## monoclinic C2N2O6S2 in #15
HSE06+D3 results
lattice parameter a: 6.768 Å
unit-cell edge length b: 7.959 Å
lattice parameter c: 11.85 Å
density ρ: 2.219 g cm⁻³
mean nearest-neighbour distance: 1.341 Å
β angle of the conventional unit cell: 95.66 degrees

## orthorhombic WCrNi6 in #25, uniaxially strained by +1% along [010]
SevenNet-0 (machine-learned potential) results
mean atomic volume: 11.5 Å3/atom

## Na2PbI4 in Imma, Imma order with 62% unlike pairs
PBEsol results
mean atomic volume: 37.1 Å3/atom

## C14 TiCr2 in #194
PBEsol results
E_f: -0.10 eV atom⁻¹

## orthorhombic HfO2 in #60, uniaxially strained by -0.75% along [001]
HSE06 results
effective mass of electrons: 0.94 m0

## monoclinic ordered As2Te1.5S1.5 in #8, (001) in-plane biaxial strain of -1.2%
r²SCAN+D4 results
calculated min. direct gap: 1.069 eV

## tetragonal Lu6Cu2ZnAg3 in #107
SevenNet-l3i5 (machine-learned potential) results
bulk modulus B0: 74 GPa

## rhombohedral HgB2GeO6 in #148, (11-20) in-plane biaxial strain of -2.25%
r2SCAN results
effective mass of electrons: 0.49 m0